the gas-phase reaction La(iPr-fmd)3 + NH3 → La(NH2)(iPr-fmd)2 + HiPr-fmd, iPr-fmd: N,N'-diisopropylformamidinato by ωB97M-V//PBE0-D3(BJ) (remark: not checked against measurements; the saddle lies below the separated products; the barrier from the reactants' complex may be much higher) -> activation enthalpy at 298 K (one step, from separated reactants) 0.5 kJ/mol, Gibbs energy of activation at 298 K and 1 bar (one step, from separated reactants) 48 kJ/mol, Gibbs energy of activation at 500 K and 1 bar (one step, from separated reactants) 80 kJ/mol, Gibbs energy of activation at 700 K and 1 bar (one step, from separated reactants) 110 kJ/mol
gas-phase reaction Zr(NMe2)3(NiPr2) → Zr(NHiPr)(NMe2)3 + propene by PBE0-D3(BJ) (remark: not checked against measurements) -> activation enthalpy at 298 K (one step) 267.6 kJ/mol, activation entropy at 298 K and 1 bar (one step) -12 J/(mol K)